Q: What does B3LYP-D4/C-PCM give for the intermediate minimum on the reaction profile for W–O scission by the F⁻ anion in the water-solvated WO3 model cluster WO2(OH)-OWO2OH (1 further explicit water, etchant at 1 mol/L, a path on which the metal first binds the new group; at this point: with the bond whole and a new group other than water on the metal)?
A: The W-O distance (bond to the leaving group) is 1.922 Å, the W-F distance (new bond) is 1.929 Å and the angle between the new bond and the bond to the leaving group is 151 degrees.